Computed values

When Y2Rh3Si5 (C2/c, monoclinic) is calculated with r²SCAN, the C44 is 81.1 GPa, the C55 is 74.6 GPa, the C66 is 94.0 GPa, the C15 is 16.8 GPa, the C25 is -0.9 GPa and the C35 is 0.1 GPa.

We ran r²SCAN on Ba2PdIn3 (Cm) and found that its C44 is 23.6 GPa, its C55 is 13.4 GPa, its C66 is 18.5 GPa, its C15 is -8.8 GPa, its C25 is 10.1 GPa and its C35 is -6.1 GPa.

We ran r²SCAN on Li2CeS3 (C2/c) and found that its C44 is 26.2 GPa, its C55 is 20.1 GPa, its C66 is 24.1 GPa, its C15 is 3.6 GPa, its C25 is -0.3 GPa and its C35 is 0.7 GPa.

When La2Mg2In (C2/m, monoclinic) is calculated with r²SCAN, the C11 is 80.4 GPa, the C12 is 12.5 GPa, the C13 is 21.2 GPa, the C22 is 66.5 GPa, the C23 is 33.8 GPa and the C33 is 55.2 GPa.